We ran rev-vdW-DF2 on a (101)-oriented VWGe$_4$ surface in P4/mmm, tetragonal (t$_{film}$ = 9.1 Å) (remark: doubtful: it includes the strain energy of another functional's geometry) and found that its surface energy per unit area is 1.66 J/m². When a (11$\bar{2}$0)-oriented BaGaGeH surface in P3m1, trigonal (t$_{film}$ = 8.6 Å) is calculated with HSE06, the surface energy per unit area is 0.71 J/m². We ran HSE06 on a (11$\bar{2}$0)-oriented Sc$_2$CuGa$_3$ surface in P3m1, trigonal (t$_{film}$ = 8.4 Å) (remark: doubtful: it includes the strain energy of another functional's geometry) and found that its surface energy per unit area is 1.53 J/m². We ran HSE06 on a (001) slab of thallium(I) astatide (TlAt) in Fm$\bar{3}$m, cubic (t$_{film}$ = 14.0 Å) and found that its surface energy per unit area is 0.06 J/m². When a (100)-oriented CdHg$_2$Zn$_2$Te$_5$ surface in C2, monoclinic (t$_{film}$ = 20.0 Å) is calculated with vdW-DF3-opt2 (remark: doubtful: it includes the strain energy of another functional's geometry), the surface energy per unit area is 0.50 J/m². When a (11$\bar{2}$0)-oriented Pb$_3$Sn$_2$Se$_4$Te surface in R3m, rhombohedral (t$_{film}$ = 8.6 Å) is calculated with GGA-PBEsol, the surface energy per unit area is 0.32 J/m². We ran LDA on the (11-20) surface of Hf2PtNiSi2 in R3m (6.3 Å film) (remark: doubtful: it includes the strain energy of another functional's geometry) and found that its surface energy per unit area is 2.46 J/m². We ran PET-MAD-S 1.6 (machine-learned potential) on a (100)-oriented Ca$_2$IrPdZn surface in Imm2, orthorhombic (t$_{film}$ = 4.2 Å) and found that its surface energy per unit area is 1.17 J/m². We ran HISS on a (100)-oriented Fe$_4$CoPt$_3$ surface in I4/mmm, tetragonal (t$_{film}$ = 9.4 Å) (remark: doubtful: it includes the strain energy of another functional's geometry) and found that its surface energy per unit area is 1.54 J/m². When the (010) surface of Ti6WAl5 in Cmmm (6.2 Å film) is calculated with vdW-DF2 (remark: doubtful: it includes the strain energy of another functional's geometry), the surface energy per unit area is 1.52 J/m². We ran HSEsol on the (11-20) surface of BaIrIn2 in R3m (7.0 Å film) (remark: doubtful: it includes the strain energy of another functional's geometry) and found that its surface energy per unit area is 0.77 J/m². We ran HSE06 on the (10-10) surface of La2Zn3Al6 in P-62m (13.4 Å film) (remark: doubtful: it includes the strain energy of another functional's geometry) and found that its surface energy per unit area is 1.35 J/m². When the (001) surface of SrNi4P2 in P42/mnm (5.2 Å film) is calculated with PET-OMat-S (machine-learned potential), the surface energy per unit area is 1.23 J/m². We ran WC on a (11$\bar{2}$0)-oriented MgLaNi$_2$As$_2$ surface in P$\bar{3}$m1, trigonal (t$_{film}$ = 8.2 Å) (remark: doubtful: it includes the strain energy of another functional's geometry) and found that its surface energy per unit area is 1.14 J/m². When a (001)-oriented Sr$_4$Ag surface in I4/m, tetragonal (t$_{film}$ = 8.1 Å) is calculated with rev-vdW-DF2 (remark: doubtful: it includes the strain energy of another functional's geometry), the surface energy per unit area is 0.51 J/m². When a (110)-oriented V$_3$Al surface in P4/mmm, tetragonal (t$_{film}$ = 4.3 Å) is calculated with PET-OMat-S (machine-learned potential), the surface energy per unit area is 2.18 J/m². When a (001)-oriented Sc$_2$GeTe$_4$ surface in P$\bar{1}$, triclinic (t$_{film}$ = 12.8 Å) is calculated with HSE03+SOC (remark: doubtful: it includes the strain energy of another functional's geometry), the surface energy per unit area is 0.84 J/m². When a (001)-oriented monoclinic aluminum orthoniobate surface (t$_{film}$ = 18.5 Å) is calculated with GGA-PBEsol, the surface energy per unit area is 0.84 J/m². We ran LDA on a (11$\bar{2}$0)-oriented Cu$_7$Al surface in R$\bar{3}$m, rhombohedral (t$_{film}$ = 3.9 Å) (remark: doubtful: it includes the strain energy of another functional's geometry) and found that its surface energy per unit area is 1.86 J/m². When the (11-20) surface of KNaHg2Br6 in R-3 (10.7 Å film) is calculated with r2SCAN+SOC (remark: doubtful: it includes the strain energy of another functional's geometry), the surface energy per unit area is 0.08 J/m². We ran LDA on a (110)-oriented CaYAgAl surface in F$\bar{4}$3m, cubic (t$_{film}$ = 12.8 Å) (remark: doubtful: it includes the strain energy of another functional's geometry) and found that its surface energy per unit area is 1.00 J/m². We ran MACE-MPA-0 (machine-learned potential) on a (110)-oriented MnFePtNi$_3$ surface in P4mm, tetragonal (t$_{film}$ = 3.7 Å) and found that its surface energy per unit area is 1.88 J/m². We ran r²SCAN on the (110) surface of NbMo in Pm-3m (9.0 Å film) and found that its surface energy per unit area is 2.70 J/m². We ran HISS on the (101) surface of Li2O in P42/mnm (12.4 Å film) (remark: doubtful: it includes the strain energy of another functional's geometry) and found that its surface energy per unit area is 0.91 J/m². We ran HSE12s on a (10$\bar{1}$0)-oriented Ni$_6$Ge$_2$Si surface in P$\bar{6}$2m, hexagonal (t$_{film}$ = 5.6 Å) (remark: doubtful: it includes the strain energy of another functional's geometry) and found that its surface energy per unit area is 1.91 J/m². We ran GGA-PBEsol on a (10$\bar{1}$0) slab of hexagonal cesium trichlorovanadate(II) (t$_{film}$ = 12.4 Å) (remark: not the ground state) and found that its surface energy per unit area is 0.11 J/m². When a (110)-oriented PtAu$_3$ surface in P4/mmm, tetragonal (t$_{film}$ = 8.1 Å) is calculated with PET-OMat-S (machine-learned potential), the surface energy per unit area is 1.09 J/m². We ran r²SCAN on the (110) surface of TaCo2Al in Fm-3m (6.2 Å film) and found that its surface energy per unit area is 2.76 J/m². When a (110)-oriented MgZrPd$_2$ surface in Fm$\bar{3}$m, cubic (t$_{film}$ = 9.2 Å) is calculated with HSE06 (remark: doubtful: it includes the strain energy of another functional's geometry), the surface energy per unit area is 1.37 J/m². When a (010)-oriented BaSI surface in C2/m, monoclinic (t$_{film}$ = 12.7 Å) is calculated with HSE06, the surface energy per unit area is 0.24 J/m². When a (11$\bar{2}$0)-oriented BaYZn$_2$Ge$_2$ surface in P$\bar{3}$m1, trigonal (t$_{film}$ = 6.4 Å) is calculated with HSE06 (remark: doubtful: it includes the strain energy of another functional's geometry), the surface energy per unit area is 0.90 J/m². When a (100)-oriented BaZn$_2$AlGe surface in I4mm, tetragonal (t$_{film}$ = 11.1 Å) is calculated with r²SCAN, the surface energy per unit area is 0.82 J/m².